We ran BEEF-vdW on SrPtZn2 (R-3m) and found that its mean density of states in a window of roughly ±0.2 eV centred on E_F is 0.472 states/eV per atom and its average Fermi velocity is 6.165 10⁵ m/s.
When Ag1 Ti3 (Pm-3n) (-2% isotropic strain within the (001) plane) is calculated with LDA, the mean density of states in a window of roughly ±0.2 eV centred on E_F is 1.260 states/eV per atom.
We ran r2SCAN on Cr3Si-type Mo3Sn (-2% isotropic strain within the (001) plane) and found that its mean density of states in a window of roughly ±0.2 eV centred on E_F is 0.554 states/eV per atom, its E_strain is 20.49 meV/atom and its average in-plane stress (σ_xx + σ_yy)/2 (tensile > 0) is -10.35 GPa.
When Al1 Cu1 La4 (P4/mmm) is calculated with BEEF-vdW (remark: doubtful), the mean density of states in a window of roughly ±0.2 eV centred on E_F is 1.405 states/eV per atom.
We ran HSE06 on Si1 Zr2 (I4/mcm) (keeping the Zr2Ge lattice) and found that its mean density of states in a window of roughly ±0.2 eV centred on E_F is 0.396 states/eV per atom.
When Cu3 Hf1 S4 (I-42m) (keeping the TiCu3S4 lattice) is calculated with r2SCAN, the mean density of states in a window of roughly ±0.2 eV centred on E_F is 1.045 states/eV per atom.
We ran WC on Ba1 Se3 Y2 (P-3m1) and found that its mean density of states in a window of roughly ±0.2 eV centred on E_F is 0.414 states/eV per atom.
We ran r2SCAN on Mg1 Pt2 Si1 (I4/mmm) (keeping the MgPt2Ga lattice) and found that its mean density of states in a window of roughly ±0.2 eV centred on E_F is 0.671 states/eV per atom, its average Fermi velocity is 4.367 10⁵ m/s, its orientationally averaged unscreened plasma frequency is 6.255 eV, its ħω_p,ab is 4.976 eV, its free-carrier plasma energy in the c direction is 8.237 eV and its bulk resistivity × MFP, directional mean is 9.033 10⁻¹⁶ Ω m².
When As1 C2 Hf4 S1 (P-6m2) (keeping the Hf4AuC2S lattice) is calculated with r2SCAN, the mean density of states in a window of roughly ±0.2 eV centred on E_F is 0.279 states/eV per atom.
When Ge2 La1 Mn1 Pd1 (I-4m2) (+2% isotropic strain within the (110) plane) is calculated with r2SCAN, the mean density of states in a window of roughly ±0.2 eV centred on E_F is 0.314 states/eV per atom, the spin polarization around the Fermi energy is 11.11 %, the largest atomic spin magnetic moment is 4.033 Bohr magnetons, the E_strain is 7.739 meV/atom and the average in-plane stress (σ_xx + σ_yy)/2 (tensile > 0) is 3.144 GPa.
We ran rMS-RPBEl on Ni2 Pd1 Pt1 Si2 (P4mm) and found that its mean density of states in a window of roughly ±0.2 eV centred on E_F is 0.154 states/eV per atom.
When Pd1 S2 V1 (P-6m2) is calculated with PBEsol, the mean density of states in a window of roughly ±0.2 eV centred on E_F is 0.537 states/eV per atom, the average Fermi velocity is 3.213 10⁵ m/s, the G_H is 60.78 GPa, the polycrystalline Young's modulus (Hill) is 158.1 GPa, the c11 is 187.3 GPa and the c12 is 60.60 GPa.
When HfTiSe2Te2 (P2/m) is calculated with r2SCAN-L, the mean density of states in a window of roughly ±0.2 eV centred on E_F is 0.250 states/eV per atom.
We ran HSE03 on Al4 Fe1 Mn3 (P4/mmm) (remark: doubtful: it relaxed to a cell whose proportions differ from the given one's by over 8%) and found that its mean density of states in a window of roughly ±0.2 eV centred on E_F is 0.346 states/eV per atom, its spin polarization around the Fermi energy is -44.14 %, its G_H is 42.34 GPa, its polycrystalline Young's modulus (Hill) is 110.3 GPa, its c11 is 121.4 GPa and its c12 is 86.48 GPa.
When Ga6 La1 (P4/mmm) is calculated with HSE06, the mean density of states in a window of roughly ±0.2 eV centred on E_F is 0.157 states/eV per atom.
We ran r2SCAN on N3 Zr4 (I4/mmm) and found that its mean density of states in a window of roughly ±0.2 eV centred on E_F is 0.479 states/eV per atom.
When Ca2 Ge1 Pd4 Sb2 Si1 (Amm2) (keeping the Ca2Pd4SiGeAs2 lattice) is calculated with r2SCAN, the mean density of states in a window of roughly ±0.2 eV centred on E_F is 0.387 states/eV per atom.
We ran r2SCAN on Ag2 Ca1 Ga2 Sr1 (P-3m1) and found that its mean density of states in a window of roughly ±0.2 eV centred on E_F is 0.616 states/eV per atom.
We ran mBEEF on C3 Nb1 Ta2 V3 (P3m1) (remark: doubtful: the average over energy may be far from the value at the Fermi level itself, and can even change the other way) and found that its mean density of states in a window of roughly ±0.2 eV centred on E_F is 0.348 states/eV per atom.
When Mg1 Sr1 Zn5 (I-4m2) is calculated with PBEsol, the mean density of states in a window of roughly ±0.2 eV centred on E_F is 0.279 states/eV per atom.
When BaCa2Ag (P4/mmm) is calculated with r2SCAN+SOC, the mean density of states in a window of roughly ±0.2 eV centred on E_F is 0.999 states/eV per atom and the average Fermi velocity is 3.146 10⁵ m/s.
When S2 Sn3 Te4 (P3m1) (keeping the Zr3S2Te4 lattice) is calculated with LDA, the mean density of states in a window of roughly ±0.2 eV centred on E_F is 0.617 states/eV per atom.
When Cu4 Sn1 (I4/m) (+0.8% isotropic strain within the (001) plane) is calculated with optB88-vdW, the mean density of states in a window of roughly ±0.2 eV centred on E_F is 0.268 states/eV per atom, the E_strain is 0.204 meV/atom and the average in-plane stress (σ_xx + σ_yy)/2 (tensile > 0) is 0.677 GPa.
When Co1 W1 (Pm-3m) (keeping the CoFe lattice) is calculated with r2SCAN, the mean density of states in a window of roughly ±0.2 eV centred on E_F is 0.696 states/eV per atom, the spin polarization around the Fermi energy is 12.80 % and the largest atomic spin magnetic moment is 1.655 Bohr magnetons.